DFT results

compound; symmetry; functional; volume [Å³ per atom]
PtIn6Ga2O8; Fm-3m; r2SCAN+rVV10; 14.7
YZnAsO; P4/nmm; HSE06; 17.3